DFT results

Task: estimate the optB88-vdW result for rhombohedral Pb$_3$MgSe$_2$Te$_2$ (space group R3m, No. 160).
Answer: average volume per atom 31 Å^3/atom

Q: What does DFT-PBEsol give for Cs3KAu2AsP (space group Pm) (-2% biaxial strain in the (001) plane) (remark: doubtful)?
A: The static k value is 14.

Task: estimate the PET-OMAD-S (machine-learned potential) result for orthorhombic ReOs (space group Pmma, No. 51).
Answer: transverse sound velocity v$_t$ of the polycrystalline aggregate 2.927 km/s and Debye temperature (elastic) 400.9 K

Task: estimate the MACE-MPA-0 (machine-learned potential) result for trigonal Pt$_3$Cd$_2$Cu (space group P$\bar{3}$m1, No. 164).
Answer: incompressibility 160 GPa

Task: estimate the DFT-r2SCAN result for BaLaNi2As2 (space group P-3m1).
Answer: density of states within about 0.2 eV of the Fermi energy 0.399 states/eV per atom

Q: What does DFT-PBEsol give for triclinic CdHg$_5$S$_2$Se$_4$ (space group P1, No. 1) (-0.5% equibiaxial strain in (001))?
A: The strain energy per atom is 0.326 meV/atom and the average of the two in-plane principal stresses (tension taken as positive) is -0.385 GPa.

Q: What does PET-MAD-S 1.6 (machine-learned potential) give for hexagonal Ti$_6$HfAl (space group P$\bar{6}$m2, No. 187)?
A: The arithmetic mean of the Voigt and Reuss shear moduli is 44.82 GPa, the polycrystalline Young's modulus (Hill) is 117.4 GPa, the highest zone-center phonon frequency of the computed cell is 288.9 1/cm, the alloy formation enthalpy from the P63/mmc parent compounds Ti$_3$Al and Ti$_3$Hf is 62.73 meV/atom, the ν$_H$ is 0.310 and the polycrystalline P-wave velocity is 5.325 km/s.

Task: estimate the DFT-r2SCAN result for Sc2PtGa3 (space group P3m1).
Answer: density 7.623 g/cm3, mean NN distance 2.637 Å, cell length a 4.282 Å, cell length c 6.777 Å and mean distance between the platinum site and the 10 closest atoms 2.796 Å

Task: estimate the DFT-PBEsol result for In3GaAlSb5 (space group R3m).
Answer: average volume per atom 32 Å^3/atom

Q: What does SevenNet-0+D3(BJ) (machine-learned potential) give for monoclinic OsRuFe$_2$P$_8$ (space group C2/m, No. 12) (remark: without LO-TO splitting)?
A: The highest-frequency Γ mode without LO–TO splitting is 426 1/cm.

Task: estimate the DFT-PBEsol result for rhombohedral SrSn$_2$As$_2$ (space group R$\bar{3}$m, No. 166).
Answer: arithmetic mean of the Voigt and Reuss shear moduli 31.36 GPa, polycrystalline Young's modulus (Hill) 77.12 GPa, C11 99.14 GPa, C12 30.05 GPa, C13 29.56 GPa and C33 61.63 GPa

Q: What does PET-MAD-S 1.6+D3(BJ) (machine-learned potential) give for cubic FrCsKLaI$_6$ (space group F$\bar{4}$3m, No. 216)?
A: The highest zone-center phonon frequency of the computed cell is 154.0 1/cm.